Simulation summary

Crystal; Case; Method; Remark; ¹⁷O quadrupolar coupling constant C_Q [MHz]; Electric-field-gradient (EFG) asymmetry η
amorphous phase of InGaZnO4 (3 K/ps quench); "O atom (bonded to 1 In, 1 Ga and 1 Zn; 3.47 Å from the defect) at interstitial H (charge -1; as a hydroxyl; nearest metals Ga at 2.4 Å, Ga at 2.5 Å, Zn at 2.5 Å, Ga at 2.6 Å and In at 2.7 Å)"; r2SCAN; "such values missed their lab check; a learned potential made the glass; metals trap two of the electrons, and in HSE06 such forms are almost never as stable as charge +1; includes a lasting rearrangement of the glass"; -4.62; 0.76